DFT results

compound  system  theory  E_vac − E_VBM [eV]
ordered Hf0.5Ti0.5S2  neutral Hf-on-Ti antisite defect in a sheet, simulation box of 36 atoms  TPSS  6.20